Simulation summary

compound, theory, remark, k_terrace per path for hopping (T = 25 °C) [s⁻¹], k_terrace per path for hopping (T = 100 °C) [s⁻¹]
a single Ag adatom at an A step (with a square microfacet) of Os(0001), transition-state theory on PBEsol with r2SCAN+rVV10's prefactor, the same calculation in r2SCAN+rVV10 missed its lab check on barriers, 2e+10, 4.5e+10